Simulation summary

## LaCu₂(101̄1) [P6/mmm] grown on BaTiO₃(110) [P4mm]
r2SCAN+rVV10 results
remark: this method failed a lab check: work of separation
work per unit area to separate the interface into two free surfaces: 1.98 J m⁻²

## HfN(100) [Fm3̄m] grown on HfSiO₄(101) [I4₁/amd], coincidence cell 2
r2SCAN+rVV10 results
shortest film–substrate distance: 2.16 Å
interface dipole: -0.106 eV

## Sr₃MgO (Pm3̄m)
r²SCAN results
remark: the magnetic order is undecided
largest local moment: 0.08 Bohr magnetons
spontaneous magnetization: 0.03 T
magnitude of the spin polarization at the Fermi level: 12 %

## VN(100) [Fm3̄m] grown on SiC₂N₄(100) [Pn3̄m]
r2SCAN+rVV10 results
shortest film–substrate distance: 1.72 Å
interface dipole: -3.07 eV

## Fm-3m Co2FeSi(111) on I-42m Ag2BaGeS4(100)
r2SCAN+rVV10 results
remark: this method failed a lab check: work of separation
work per unit area to separate the interface into two free surfaces: 2.08 J m⁻²

## Si(100) [Fd3̄m]/Ba₂OTe(001) [P4/nmm]
r2SCAN+rVV10 with HSE06 band edges results
VBO (Si − Ba₂OTe): 1.21 eV
CBO (Si − Ba₂OTe): -0.0943 eV

## monolayer MoS₂ supported on ZrSiSe
r2SCAN+rVV10 with HSE06 band edges results
remark: this method failed a lab check: a barrier's change between two contacts, against spectra
Schottky barrier to the conduction band: 0.804 eV
Schottky barrier to the valence band: 1.27 eV

## SiC₂N₄(111) [Pn3̄m]/RuAl₂(001) [Fddd]
r2SCAN+rVV10 with HSE06 band edges results
VBO (SiC₂N₄ − RuAl₂): -3.07 eV
CBO (SiC₂N₄ − RuAl₂): 1.90 eV

## Fm-3m Cu(110) on R3c Ag3AsSe3(11-20)
r2SCAN+rVV10 results
remark: this method failed a lab check: work of separation
work per unit area to separate the interface into two free surfaces: 1.79 J m⁻²

## RuAl(110)/ZrO₂(1̄11) (baddeleyite type) interface
r2SCAN+rVV10 results
remark: this method failed a lab check: a work of adhesion's change between two substrates
reversible work per unit area to separate the interface into two free surfaces: 1.53 J m⁻²
effective work of adhesion min(W_sep, 2γ_metal): 1.53 J m⁻²
θc: 116 degrees

## BaTe₂(100) [I4/mcm]/Ag₂SiO₃(001) [P2₁2₁2₁]
r2SCAN+rVV10 with HSE06 band edges results
VBO (BaTe₂ − Ag₂SiO₃): 1.91 eV
CBO (BaTe₂ − Ag₂SiO₃): 0.971 eV

## R-3c LaCuO3(11-20) on Fm-3m Cu(110), fit 3
r2SCAN+rVV10 results
work per unit area to separate the interface into two free surfaces: 2.44 J m⁻²
shortest film–substrate distance: 1.89 Å
contact potential difference Φ(LaCuO₃) − Φ(Cu): 1.61 eV

## P4/nmm NdOCl(001) on I-42m Cu2CdGeSe4(001)
r2SCAN+rVV10 with HSE06 band edges results
remark: 4f levels left out
VBO (NdOCl − Cu₂CdGeSe₄): -2.53 eV
CBO (NdOCl − Cu₂CdGeSe₄): 2.58 eV

## Pnnm FeP2(101) on F-43m GaAs(100)
r2SCAN+rVV10 results
shortest film–substrate distance: 2.33 Å

## Na(110) [Im3̄m] grown on Nb₃Ge(110) [Pm3̄n]
r2SCAN+rVV10 results
work per unit area to separate the interface into two free surfaces: 1.26 J m⁻²
shortest film–substrate distance: 2.85 Å
contact potential difference Φ(Na) − Φ(Nb₃Ge): -1.84 eV

## PtSe₂/MoTeS vdW heterojunction
HSE06 with r2SCAN's spin-orbit shift results
calculated band gap Eg of MoTeS: 1.49 eV
calculated band gap Eg of PtSe₂: 1.74 eV

## Nb(110) [Im3̄m]/ScAlO₃(100) [Pnma] interface
r2SCAN+rVV10 with HSE06 band edges results
remark: this method failed a lab check: a barrier's change between two metals on one substrate
Schottky barrier to the conduction band: 1.91 eV
Schottky barrier to the valence band: 4.62 eV

## CoSi₂(111) [Fm3̄m]/BAs(110) [F4̄3m] interface
r2SCAN+rVV10 with HSE06 band edges results
remark: this method failed a lab check: a barrier's change between two metals on one substrate
Schottky barrier to the conduction band: 1.27 eV
Schottky barrier to the valence band: 0.483 eV

## HfTaC₂ (R3̄m)
r²SCAN results
total magnetic moment per atom: 0.0 μB per atom

## Ta₂O₅(111) [C2/c]/BaNiF₆(101̄0) [R3̄m]
r2SCAN+rVV10 with HSE06 band edges results
VBO (Ta₂O₅ − BaNiF₆): 2.44 eV
CBO (Ta₂O₅ − BaNiF₆): 3.14 eV

## Fe(110) [Im3̄m] grown on ZrRu(110) [Pm3̄m]
r2SCAN+rVV10 results
work per unit area to separate the interface into two free surfaces: 4.39 J m⁻²
shortest film–substrate distance: 2.58 Å
contact potential difference Φ(Fe) − Φ(ZrRu): 0.783 eV

## GaN/In₀.₂₅Al₀.₆₈₇₅Ga₀.₀₆₂₅N heterostructure, (101̄0) orientation, at the in-plane lattice constant of GaN
HSE06 + SOC results
calculated band gap Eg of In₀.₂₅Al₀.₆₈₇₅Ga₀.₀₆₂₅N: 3.55 eV

## Ag/AlGaAs₂(110) Schottky junction
r²SCAN results
interfacial energy σ: 0.932 J m⁻²

## Co(111) [Fm3̄m]/RbSmS₂(0001) [R3̄m] interface
r2SCAN+rVV10 with HSE06 band edges results
remark: this method failed a lab check: a barrier's change between two metals on one substrate; 4f levels left out
Schottky barrier to the conduction band: 2.87 eV
Schottky barrier to the valence band: 0.222 eV